Compound, Space group, System, Method, Calculated band gap E_g [eV]
TaVO5, Pmc2_1, +3% biaxial strain in the (001) plane, DFT (LDA), 1.44